Simulation summary

- monoclinic hafnium(IV) oxide, Hf-site Ca complexed with Hf-site W, charge -1, spin 1/2, about C1 symmetry, nucleus: Hf with 7 O at 2.03 to 2.33 Å, 3.4 Å from the atom with the most spin: DD-PBE0 on HSE06 geometries spin-up minus spin-down electron count in the atom's Voronoi cell 0.008 electrons